DFT results

compound	symmetry	system	theory	remark	result
amorphous HfO2	-	one triplet O2 molecule, at one cell's bottleneck, centred 1.52 Å from the nearest atom of the undisturbed glass, closest contact O to O 2.11 Å	PBE0-D3(BJ) on r2SCAN+rVV10 geometries	not checked against measurements; a learned potential made the glass; bonds of the glass change; the search can miss sites where the gas takes an electron or reacts; for the intact gas, which may also react with the glass; the gas only turns or shifts at the saddle; the gas is partly an ion, which semilocal DFT favours; some of the gas's spin passes to the glass; a lower path may be missing	permeation activation energy E_P (maximum along the most favorable pathway through the glass, measured from the free gas) 4.50 eV; diffusion barrier (highest point on the lowest-barrier path through the glass, relative to the lowest-energy site) 2.55 eV
a-SiO2 surface at a coverage of 4.1 OH/nm²	-	band of the symmetric C-H stretch of CH3 bonded to N (2 modes per cell) at the reacting site before the step O-H* + (O)2Hf(NEtMe)2* → (O)3Hf(NEtMe)* + HNEtMe (earlier: Hf(NEtMe)4 binds at O-H and loses NEtMe as HNEtMe, then the grafted group loses NEtMe as HNEtMe to another O-H), 1.5 nm² cell	rev-vdW-DF2	one small patch, and a learned potential made the glass	mean bond length ⟨r⟩ of the stretching bonds 1.108 Å
reaction Hf(CH3NCH2)(N(CH3)2)3* → Hf(N(CH3)2)3* + CH3NCH2* on Si-terminated HfSi(210) (axes b < c < a)	-	-	harmonic transition-state theory on optB88-vdW//rev-vdW-DF2	the same calculation in rev-vdW-DF2 missed its lab check on barriers	log10 of the forward rate constant in s⁻¹ at 200 °C 5.6; log10 of the forward rate constant in s⁻¹ at 300 °C 7.0; log10 of the forward rate constant in s⁻¹ at 400 °C 8.0; log₁₀(k_−1/s⁻¹), reverse step, per site with θ = 1 for each reacting adsorbate, T = 300 °C 5.6
wurtzite AlN	P63mc	Zr on Al's site next to Zr on Al's site, in its lowest form at each charge	DD-r2SCAN	not checked against measurements	lowest principal elastic dipole moment at charge +1 and E_F = E_v (positive sign: defect expands the lattice) 22.1 eV; elastic dipole P_mid (intermediate eigenvalue, positive for outward expansion of the crystal), charge +1, E_F = VBM 26.7 eV; highest elastic dipole principal value for the defect with charge +1, Fermi level at the top of the valence band (expansion positive) 27.1 eV
C2H4(ads) on clean Al(111)	-	coverage 0.91 per nm², intact	r2SCAN+rVV10	-	shortest bond from adsorbate C to surface Al 2.04 Å; largest Δr(C–C) upon adsorption 0.206 Å; largest-magnitude change in C-H bond length on adsorption (signed) 0.011 Å
amorphous multicomponent oxide with In, Ga and Zn cations in a mole ratio of 4:1:1	-	In atom (bonded to 5 O; to 6 O without the defect; 2.67 Å from the defect) at interstitial H (charge -1; as a hydroxyl; nearest metals In at 2.6 Å, In at 2.7 Å, In at 2.7 Å, In at 2.7 Å and In at 2.7 Å)	DFT (r2SCAN)	such values missed their lab check, which had only other elements; a learned potential made the glass; the structure isn't a minimum in HSE06; it may ionize in a larger cell; metals trap two of the electrons, and in HSE06 such forms are almost never as stable as charge +1	¹¹⁵In NQCC (C_Q) 142 MHz; EFG asymmetry parameter η 0.76
wurtzite GaN	-	B incorporated on the Ga sublattice paired with Li incorporated on the Ga sublattice, net spin 1 μB at charge +1 and 0 μB at charge 0, in a metastable form at charge 0	DD-r2SCAN	the same atoms are lower as another defect	total mass-weighted distortion ΔQ (+1/0) 4.19 amu^½ Å; max. atomic displacement, +1/0 0.46 Å
a parallel bilayer of MgBr2 on ZrSe2 midway between AbC AbC and AbC BcA stacking	-	sites lettered from the bottom, anions in capitals, strained to a common lattice	optB86b-vdW	not checked against measurements; sensitive to the choice of valence shells	ΔE_stack vs. AbC AbC 18.29 meV per unit cell; vertical distance between the nearest atomic planes of adjacent layers 3.297 Å
single interstitial Y atom in a-AlN	-	charge +3, Fermi level at mid-gap, mean over cells' lowest sites	DD-PBE0 on r2SCAN geometries	not checked against measurements; a learned potential made the glass	dissolution energy with respect to a free Y atom -4.41 eV
isolated tantalum adatom on the (0001) surface of titanium subjected to 3% tensile biaxial strain	-	-	transition-state theory on r2SCAN+rVV10	not checked against measurements; functionals disagree on its spin; the prefactor is assumed, and may be tenfold off; only a scale, as the barrier is under 3 kT	adatom hop rate per path along the easy diffusion direction at 25 °C 1.2e+12 s⁻¹; adatom hop rate per path along the easy diffusion direction at 100 °C 2e+12 s⁻¹; adatom hop rate per path along the easy diffusion direction at 250 °C 4.2e+12 s⁻¹; adatom hop rate per path along the easy diffusion direction at 400 °C 6.7e+12 s⁻¹
amorphous multicomponent oxide with In, Ga and Zn cations in a mole ratio of 5:1:3	-	In atom (bonded to 6 O; 3.49 Å from the defect) at an O vacancy (charge 0; the missing O was bonded to 1 In, 1 Ga and 1 Zn; nearest metals Ga at 1.4 Å, Zn at 1.6 Å, In at 2.1 Å, Zn at 3.3 Å and Zn at 3.4 Å)	DFT (r2SCAN)	such values missed their lab check, which had only other elements; a learned potential made the glass	¹¹⁵In NQCC (C_Q) 122 MHz; EFG asymmetry parameter η 0.32
diffusion of the pair of substitutional Sn and a vacancy on Si sites along the (113) twin boundary in C54 TiSi2	-	with a the shortest axis and c the longest	DFT (r2SCAN)	not checked against measurements	migration energy along [1-10] 1.67 eV; E_m in the plane, perpendicular to [1-10] 2.42 eV; lowest-direction migration energy relative to bulk 0.88 eV; migration barrier in the easiest direction minus the bulk's, plus the segregation energy -1.83 eV
Al(CH3)3 adsorbed on Al-terminated RuAl(100) precovered with 1.9 dmbd per nm²	-	1.61 nm² cell, dmbd: 2,3-dimethylbutadiene	rev-vdW-DF2	-	shortest adsorbate-surface Al-Al bond length 2.59 Å; shortest Al–Ru bond length between adsorbate and surface 2.69 Å; shortest C–Al bond length between adsorbate and surface 2.23 Å; d_max(Al-C) within the adsorbate 2.14 Å
amorphous indium zinc oxide with an atomic In:Zn ratio of 5:1	-	In atom (neighbours O at 2.12, 2.14, 2.16, 2.17, 2.19 and 2.28 Å; nearest metal In at 3.13 Å; 2.7 Å from the defect) at interstitial H (charge +1; as a hydroxyl; nearest metals In at 2.6 Å, In at 2.7 Å, In at 2.7 Å, In at 2.8 Å and In at 2.8 Å)	HSE06 on r2SCAN geometries	such values missed their lab check, which had only other elements; a learned potential made the glass	¹¹⁵In NQCC (C_Q) -116 MHz; EFG asymmetry parameter η 0.76
hexagonal La2O3	P-3m1	interstitial O next to interstitial O, charge -1, spin 1/2, about C1 symmetry, nucleus: La with 8 O at 2.34 to 2.87 Å, 2.71 Å from the atom with the most spin	DD-PBE0 on HSE06 geometries	this charge is never the stable one; the isotropic part lacks core polarization	¹³⁹La Fermi contact hyperfine coupling -20.2 MHz; b(¹³⁹La) (A∥ = a_iso + 2b) 1.99 MHz
cubic Y2O3	Ia-3	Zr on Y's site next to a vacancy of Y, in the lowest form on its migration path	DFT (r2SCAN)	a rival form or path lies close; not checked against measurements	lowest principal elastic dipole moment at charge -2 and E_F = E_v (positive sign: defect expands the lattice) -2.3 eV; elastic dipole P_mid (intermediate eigenvalue, positive for outward expansion of the crystal), charge -2, E_F = VBM 1.2 eV; highest elastic dipole principal value for the defect with charge -2, Fermi level at the top of the valence band (expansion positive) 9.7 eV
the third transition state in the aqueous oxidation of the Si-Ge bond of SiH(OH)2-GeH3 (a cluster model of SiGe) by H2SO5	-	3 further explicit waters, etchant at 1 mol/L, its parts already together, multistep oxidation; at this point: Ge-O forms, Si-Ge breaks, O-O breaks and H transfer	ωB97M-V/SMD//B3LYP-D4	-	WBI of the Si–Ge bond to the leaving group 0.69; IAO net charge q(Si) of the central atom 1.33 e; IAO-derived partial atomic charge on the Ge being displaced 0.25 e
clean β-Ga2O3 (010) surface	-	ordered monolayer of the alcohol C10H5F17O (R-OH → RO* + H*, R = 1H,1H,2H,2H-perfluorodecyl, H* on a surface anion), 2.91 molecules per nm², 2 per cell	rev-vdW-DF2	-	number of gauche defects in the tails 0 per cell; average number of bonds anchoring the adsorbate to the surface 1.5 per molecule; bond length ⟨r(O_mol–Ga_surf)⟩ 1.94 Å
the first transition state in the aqueous cleavage of the Si-O bond of Si(CH3)(OH)2-OSiH3 (a cluster model of a low-k organosilicate) by acid hydrolysis with H3O⁺	-	6 further explicit waters, etchant at 1 mol/L, associative path; at this point: Si-O forms and H transfer	B3LYP-D4/C-PCM	-	interatomic distance r(Si-O) for the bond to the departing group 1.870 Å; imaginary frequency (absolute value) 292 cm⁻¹; Si-O distance (forming bond) 1.918 Å; attack angle relative to the bond to the leaving group 175 degrees
Ti2AlN	P63/mmc	O trapped at a vacancy of N, O next to 6 Ti	DFT (r2SCAN)	-	partial charge on oxygen from Bader analysis -1.46 e; Bader atomic volume of oxygen 9.9 Å^3
decomposition of CH3OH* to CH2OH* + H* on the (321) surface of molybdenum precovered with ethylbenzene at 1.2 molecules per square nanometer	-	1.67 nm² cell, PhEt: ethylbenzene	r2SCAN+rVV10//rev-vdW-DF2	the same calculation in rev-vdW-DF2 missed its lab check on clean surfaces' barriers; any barrier to entering the layer is left out	transition-state energy referenced to the vapour-phase reactant -0.37 eV
aqueous cleavage of the Si-O bond of Si(OH)2-O in the ring Si(OH)2O(SiH2O)3 (a cluster model of SiO2) by HF2⁻ with NH4⁺	-	3 further explicit waters, etchant at 1 mol/L, its parts already together, associative path	r2SCAN-D4/SMD//B3LYP-D4	this method missed its lab check; in ωB97M-V/SMD it lies below a neighboring minimum, so is no barrier from that side	G(TS2) − G(separated reactants) for H transfer at 25 °C 31.8 kJ mol⁻¹
amorphous InGaZnO4 generated with a cooling rate of 3 K/ps	-	O vacancy holding one H (charge 0; with one electron trapped on metals)	LAK on r2SCAN geometries	not checked against measurements; a learned potential made the glass; such forms are almost never the stable ones; most sites may ionize in a larger cell; some sites aren't minima in HSE06; some sites have a separate and much higher structure than the next lower charge's	site-averaged root-mean-square width of the overall ESR hyperfine envelope from In, Ga and H nuclei (13 sites) 213.0 mT; narrowest overall EPR linewidth (standard deviation) from In, Ga and H hyperfine interactions across 13 sites 64.5 mT; rms width of the whole ESR spectrum from In, Ga and H hyperfine splittings (largest of 13 sites) 797.1 mT; 1σ variation in the total rms hyperfine broadening of the ESR spectrum by In, Ga and H nuclei over 13 sites 196.4 mT
splitting of surface-bound SiH4 into adsorbed SiH3 and one hydrogen adatom on the silicon-terminated (110) face of Mo3Si precovered with 17.7 fluorine atoms per square nanometer	-	1.35 nm² cell	harmonic transition-state theory on r2SCAN+rVV10//rev-vdW-DF2	the same calculation in rev-vdW-DF2 missed its lab check on clean surfaces' barriers; the barrier may be too high, as the path starts above the reactants' lowest state; the surface itself rearranges; the layer rearranges into a higher form than its reference, and a lower one may exist	log10 of the reactive uptake coefficient at 300 °C, excluding site blocking by the layer -22.7